DFT results

r2SCAN+SOC gives ScHfMo4 intermetallic in F-43m, cubic a calculated VBM–CBM gap of 0.00 eV.
DFT-PBEsol gives ScAlN2 in P4/mmm (-0.8% biaxial strain in the (001) plane) a total energy per atom referenced to zero strain of 2.006 meV atom⁻¹ and a ⟨σ∥⟩ (tension positive) of -3.919 GPa.